Simulation summary

compound	space group	system	method	remark	result	measured
W2Si	Fddd	-	r2SCAN-L	-	formation enthalpy -0.1 eV/atom	-
Pb2MgO5	Cmcm	-	r²SCAN	-	cell volume per atom 15 Å3/atom	-
TlAg2GaTe4	I-4	(110) surface	r2SCAN+rVV10	-	surface energy σ 0.4 J m-2	-
Cu2CdGeTe2Se2	C2	-	HSE06+D3	-	cell volume per atom 25 Å3/atom	-
Gd2GeO5	P21/c	point defect Va_Ge[0], Ge-rich regime	r²SCAN	-	formation energy E_f 8.0 eV	-
Rb2GeTeO6	R3	-	DD-r2SCANH with spin-orbit coupling	-	calculated Eg 6.4 eV	-
chalcopyrite TlCuTe2	-	-	HSE	-	formation enthalpy -0.2 eV/atom	TlCuTe2 (phase not stated): formation enthalpy = -72.6 kJ/mol (298 K, EMF)
stannite-type copper magnesium tin sulfide(0 0 1) surface	-	-	RPBE	-	RPBE adsorption energy of H 0.77 eV	-
SrIr2O6	P-31m	-	r²SCAN	the magnetic order is undecided	total magnetic moment per atom 0.0 μB per atom	-
LiPd6Zn2	P42/mnm	-	r²SCAN	-	formation enthalpy -0.4 eV/atom	-
rhombohedral InGaAsP	#160	Br-on-As substitution	a hydrogen-like model (on r2SCAN+rVV10's band mass)	a hydrogen-like estimate	HSE06 donor charge transition level below the conduction band minimum 0.01 eV; deepest defect level from the nearest band edge (HSE06) 0.03 eV	-
Sr4Mg3CdCo4(PO4)8	P1	-	r2SCAN+U	-	max. atomic moment 2.59 Bohr magnetons; magnetisation μ0M 0.00 T; energy change from FM to the most stable non-FM ordering -1 meV per magnetic atom	-